First-principles data

formula	symmetry	case	method	volume [Å3/atom]
BaMgPd₂Cd₂	P-3m1	-	PBEsol	23.4
CsK₂InCl₆	R3	-	B3PW91	36.0
Y₃InSc₄Te₄	I4mm	-	PET-OMAD-S (machine-learned potential)	24.7
LiMgCuSn	F-43m	-	OFR2	16.2
Cs₂Cd₂SnTe₄	C2/m	-	LDA	35.8
HfVSi₂O₇	C2	under 3 GPa pressure	BEEF-vdW	11.7
IrPtAl₂	Cmme	-	r2SCAN+SOC	14.2
Mo2RuNi	Cmmm	-	MACE-MPA-0 (machine-learned potential)	14.0